DFT results

Sr2CaCu2 (space group P4/mbm) by N12 -> density of states N(E) averaged over approximately EF ± 0.4 eV 0.650 states/eV per atom
LaV2Si2C (space group P4/mmm, tetragonal), substitutional aluminum on the silicon site (Al_Si), 1 in 8 by HSEsol -> density of states N(E) averaged over approximately EF ± 0.4 eV 0.386 states/eV per atom
ordered Hf0.2Ti0.8Se1.6Te0.4 (space group P-3m1, trigonal), neutral tellurium self-interstitial (Te_i), 45-atom cell by rev-vdW-DF2 -> density of states N(E) averaged over approximately EF ± 0.4 eV 0.457 states/eV per atom
W2NCl8 (space group P-1, triclinic), substitutional bromine on the chlorine site (Br_Cl) (site 4 of 4), 1 in 24 by r²SCAN+rVV10 -> density of states N(E) averaged over approximately EF ± 0.4 eV 0.501 states/eV per atom
Nb4V2CN5 (space group P3m1, trigonal), neutral vacant carbon site (Va_C), 48-atom cell by SOGGA -> density of states N(E) averaged over approximately EF ± 0.4 eV 0.386 states/eV per atom
La13Zn2 (space group P-1, triclinic), neutral vacant lanthanum site (Va_La) (site 1 of 7), 30-atom cell by DFT (r2SCAN) -> density of states N(E) averaged over approximately EF ± 0.4 eV 1.333 states/eV per atom
TiTe (space group Pnma, orthorhombic), substitutional bromine on the tellurium site (Br_Te), 1 in 16 by hybrid DFT (HSE06) -> density of states N(E) averaged over approximately EF ± 0.4 eV 0.408 states/eV per atom
CaPtAl4 (space group P2_1/m, monoclinic) by WC -> density of states N(E) averaged over approximately EF ± 0.4 eV 0.320 states/eV per atom